Computed values

* initially bare AlN(10-10), after adsorbing 8.6 Cl per nm², 0.93 nm² cell: HSE06//r2SCAN+rVV10 (remark: a rebuilt layer, which a real surface needn't reach) highest occupied energy level in the top half of the slab with respect to vacuum -8.15 eV, local LUMO energy in the slab's upper half (vacuum level as zero) -5.26 eV
* initially bare β-Si3N4(10-10) surface after substitution of 3 F for each of 1.5 N atoms per nm², 1.32 nm² cell: r2SCAN+rVV10 (remark: a rebuilt layer, which a real surface needn't reach) highest occupied energy level in the top half of the slab with respect to vacuum -6.55 eV, local LUMO energy in the slab's upper half (vacuum level as zero) -3.04 eV
* Si(110) bearing one H per top Si atom, following adsorption of 4.8 H per nm², 1.25 nm² cell: HSE06//r2SCAN+rVV10 (remark: a rebuilt layer, which a real surface needn't reach; r2SCAN+rVV10 missed its lab check on level shifts) highest occupied energy level in the top half of the slab with respect to vacuum -5.15 eV, local LUMO energy in the slab's upper half (vacuum level as zero) -3.43 eV